Computed values

Calculations on Sr2B2O5 (P21/c) with DFT (r2SCAN) yield a single-crystal elastic constant C44 of 27.5 GPa, a single-crystal elastic constant C55 of 34.2 GPa, a single-crystal elastic constant C66 of 35.6 GPa, a single-crystal elastic constant C15 of -7.5 GPa, a single-crystal elastic constant C25 of -10.1 GPa and a single-crystal elastic constant C35 of -30.0 GPa.

Calculations on La<sub>4</sub>YIn (#11) with DFT (r2SCAN) yield a B<sub>0</sub> of 34 GPa.

With DFT (r2SCAN), we obtain for Ni<sub>8</sub>RhS<sub>8</sub> (#225) a Ni 3d electron count per atom (filled states) of 8.7, a centre of gravity of the occupied Ni 3d states with respect to the Fermi energy of -2.51 eV, a Rh 4d electron count per atom (filled states) of 8.0, a centre of gravity of the occupied Rh 4d states with respect to the Fermi energy of -3.32 eV, a S 3p electron count per atom (filled states) of 4.6 and a centre of gravity of the occupied S 3p states with respect to the Fermi energy of -5.34 eV.

Calculations on Sr<sub>7</sub>Pt<sub>3</sub> (#62) with DFT (r2SCAN) yield an absorption cross section per unit volume of a small sphere in water from 400 to 700 nm of 38 μm²/μm³ and an absorption cross section per unit volume of a small sphere in water from 700 to 1350 nm of 7.2 μm²/μm³.

Calculations on C<sub>10</sub>H<sub>2</sub>Cl<sub>4</sub>F<sub>3</sub>NO<sub>2</sub> (#2) with r²SCAN+rVV10 yield a C 2p electron count per atom (filled states) of 2.3, a band center ε_2p − E<sub>VBM</sub> of occupied C states of -5.63 eV, a H 1s electron count per atom (filled states) of 0.7, a band center ε_1s − E<sub>VBM</sub> of occupied H states of -5.47 eV, an O 2p electron count per atom (filled states) of 4.6 and a band center ε_2p − E<sub>VBM</sub> of occupied O states of -3.16 eV.

With r²SCAN+rVV10, we obtain for C<sub>12</sub>H<sub>10</sub>BiI<sub>3</sub>N<sub>2</sub> (#2) a single-crystal elastic constant C44 of 4.8 GPa, a single-crystal elastic constant C55 of 3.4 GPa, a single-crystal elastic constant C66 of 35.7 GPa, a single-crystal elastic constant C14 of -0.4 GPa, a single-crystal elastic constant C15 of -1.4 GPa and a single-crystal elastic constant C16 of 33.8 GPa.

With r²SCAN+rVV10, we obtain for Li<sub>2</sub>CaCeCl<sub>8</sub> (#2) an average volume per atom of 26.2 Å³ per atom.

Calculations on Bi<sub>4</sub>O<sub>4</sub>I<sub>3</sub>Cl (#38) with r²SCAN+rVV10 shifted to the HSE06 gap yield a RI (long-wavelength limit) of 2.56, an electronic part of the relative permittivity (ε<sub>el</sub>) of 6.53, a n at 589 nm of 2.73, a static electronic birefringence of 0.214, a birefringence at a wavelength of 589 nm of 0.269 and a direct absorption edge (α = 1 μm⁻¹) of 2.90 eV.

Calculations on Eu<sub>5</sub>SiO<sub>4</sub>Cl<sub>6</sub> (#15) with r²SCAN shifted to the HSE06 gap yield a refractive index for 589 nm light polarised at an angle of 37° to the a-axis of 1.88, a n (E ∥ b, λ = 589 nm) of 1.89 and a principal index of refraction at λ = 589 nm with vibration direction 23° from c of 1.90.

Calculations on Sr<sub>2</sub>AgIn<sub>8</sub> (#123) with DFT (r2SCAN) yield a Drude plasma frequency of 5.51 eV, a v<sub>F</sub>,rms of 8.24 ×10⁵ m/s, a ρ·λ of 14.2 ×10⁻¹⁶ Ω m², an ω<sub>p</sub>,min of 4.67 eV, an ω<sub>p</sub>,max of 5.89 eV and a best-axis ρλ of 13.0 ×10⁻¹⁶ Ω m².

Calculations on Sc<sub>2</sub>Co<sub>3</sub>Sn (#194) with DFT (r2SCAN) yield an enthalpy of formation of -0.34 eV/atom.

With DFT (r2SCAN), we obtain for Ba<sub>2</sub>CaMg<sub>16</sub> (#160) a G of 19.5 GPa, a Young modulus of 48.4 GPa, a Poisson's coefficient ν of 0.24, a theoretical density of 2.24 g/cm^3, a bulk modulus (K) of 30.9 GPa and an A^U of 0.12.